Calculations on substitutional Na (Na_Ge) in diamond-cubic Ge (Fd-3m, No. 227) (relaxed off-site Na, interstitial–vacancy-like configuration, defect charge -3, excluding scattering by free electrons and holes) with HSE06 (partly with r2SCAN force constants) + T-matrix and Boltzmann transport (remark: the same calculation in r2SCAN missed its lab check on dopants that give free carriers; from a small supercell, whose images affect the defect strongly; rough, as an atom is too loosely held to be harmonic) yield a number density of defects degrading the 300 K lattice thermal conductivity by 10% of 3.5e+18 cm⁻³ and a number density of defects degrading the 300 K lattice thermal conductivity by 50% of 5.5e+19 cm⁻³.
Calculations on Pb on Zn's site in wurtzite ZnO (P63mc) (neutral, averaged over directions) with r2SCAN + T-matrix and Boltzmann transport (remark: this method missed its lab check) yield a number density of defects degrading the 300 K lattice thermal conductivity by 10% of 4.9e+18 cm⁻³ and a number density of defects degrading the 300 K lattice thermal conductivity by 50% of 1.1e+20 cm⁻³.
With PBEsol (partly with r2SCAN force constants) + T-matrix and Boltzmann transport, we obtain for Ti in an interstitial position (Ti_i) in 4H-SiC (4H stacking, charge +2, 2 unpaired electrons, free carriers not scattering phonons, mean over directions) (remark: the same calculation in r2SCAN missed its lab check on dopants that give free carriers; the defect's scattering is probably a little low; leaves out scattering by the defect's spin or reorientation; from a small supercell, whose images affect the defect strongly; the force constants are rough) a number density of defects degrading the 300 K lattice thermal conductivity by 10% of 5.9e+18 cm⁻³ and a number density of defects degrading the 300 K lattice thermal conductivity by 50% of 8.8e+19 cm⁻³.
With HSE06 (partly with r2SCAN force constants) + T-matrix and Boltzmann transport, we obtain for Gd on In's site in bixbyite In2O3 (Ia-3) (C2-symmetric In site, neutral) (remark: the same calculation in r2SCAN missed its lab check) a number density of defects degrading the 300 K lattice thermal conductivity by 10% of 2.6e+20 cm⁻³.